First-principles data

Compound; Space group; Method; Mean atomic volume [Å³ per atom]
TiMo3S6Te2; #156; r2SCAN+D3(BJ); 20